First-principles data

Pb3Cd2S5 (space group I4/mmm), -1.5% biaxial strain in the (100) plane by hybrid DFT (HSE06) => conduction-band effective mass 0.23 m_e
magnesium sulfide (MgS) (space group #160) by DFT (r2SCAN) => conduction-band effective mass 0.28 m_e
C14H12F4Br2N2 (space group #14) by HSE06+D3 (remark: doubtful: two programs disagree under rVV10) => conduction-band effective mass 3.74 m_e
LiC2N3 (space group #63) by r2SCAN+D3(BJ) => conduction-band effective mass 1.03 m_e
HfSn3S7Se (space group #160), -0.8% equibiaxial strain in (0001) by SCAN => conduction-band effective mass 0.42 m_e
Li2BeSnSe4 (space group #82), at 1 GPa by SG4 (remark: doubtful) => conduction-band effective mass 0.29 m_e
Mg4WTe3O16 (space group C2), -2% biaxial strain in the (001) plane by DFT-PBEsol => conduction-band effective mass 0.50 m_e
CsZnCoH6 (space group #149) by HSEsol (remark: doubtful) => conduction-band effective mass 0.83 m_e
NbReSe4 (space group Pm) by HSE06+D3(BJ) => conduction-band effective mass 0.51 m_e
γ-tungsten(VI) oxide, [010], [001] shear strain component = +1.5% by r2SCAN+SOC => conduction-band effective mass 0.43 m_e; vs lab value: unstrained WO3 (P21/c): electron mass = 0.9 m_e (298 K, approximate value)
copper(I) tetracyanoborate (CuBC4N4) (space group #215) by DFT-PBEsol => conduction-band effective mass 2.85 m_e
C10H22MgN4O16P4 (space group #2), at 2 GPa by r2SCAN+D3(BJ) (remark: doubtful) => conduction-band effective mass 6.87 m_e
C2I4O2Pt2 (space group C2/c), -0.75% biaxial strain in the (001) plane by optB88-vdW (remark: doubtful) => conduction-band effective mass 1.93 m_e
K2FeSe2 (space group Ibam) by r2SCAN+rVV10 (remark: doubtful) => conduction-band effective mass 1.68 m_e
Cs2CrF4 (space group #139) by DFT (r2SCAN) (remark: not the ground state; doubtful) => conduction-band effective mass 2.98 m_e
Cd2GeSe4 (space group #121) by MS1 => conduction-band effective mass 0.19 m_e
SnZrO3 (space group Amm2) by WC => conduction-band effective mass 0.36 m_e
SrLa2Te2F4 (space group #139), +1% uniaxial deformation along [001] by DFT-PBEsol => conduction-band effective mass 0.43 m_e
mercurous bromide (HgBr) (space group #139) by r2SCAN+D3(BJ) => conduction-band effective mass 0.35 m_e
ordered In0.75Ga0.25S (space group #8), +2% equibiaxial strain in (100) by rev-vdW-DF2 => conduction-band effective mass 0.09 m_e
Li2CaMgCl6 (space group R3) by DFT-PBEsol => conduction-band effective mass 0.42 m_e
GeCl3F3Si (space group #12), at 2 GPa by HSE06+D3 => conduction-band effective mass 0.75 m_e
C5H5N3Te (space group #2) by rVV10 => conduction-band effective mass 1.29 m_e
BaMoS4 (space group #88) by optPBE-vdW => conduction-band effective mass 1.22 m_e
CH7P7O4 (space group #7) by HSE06+D3(BJ) => conduction-band effective mass 2.46 m_e
BaSbO3 (space group #12) by rSCAN (remark: doubtful) => conduction-band effective mass 0.28 m_e
BaBF5 (space group #31), +0.5% equibiaxial strain in (001) by DFT (r2SCAN) => conduction-band effective mass 0.59 m_e
Li2CdSiS2Te2 (space group #5) by DFT (r2SCAN) => conduction-band effective mass 0.23 m_e
ordered Hf0.25Zr0.75O2 (space group #1), +1.5% biaxial strain parallel to (001), zero out-of-plane strain by DFT-PBEsol => conduction-band effective mass 1.76 m_e
ordered In0.25Al0.75Sb0.25As0.75 (space group #156) by DFT (LDA) (remark: doubtful: the gap is so narrow that the bands may be inverted) => conduction-band effective mass 0.05 m_e
C10H6I6N2O2 (space group #2) by rVV10 (remark: doubtful) => conduction-band effective mass 3.57 m_e
YSiO (space group #166) by hybrid DFT (HSE06) (remark: doubtful) => conduction-band effective mass 0.83 m_e